Computed values

SnSiO4 (space group P21)
functional: GGA-PBEsol
lattice constant a: 5.329 Å
lattice constant b: 4.237 Å
lattice constant c: 7.807 Å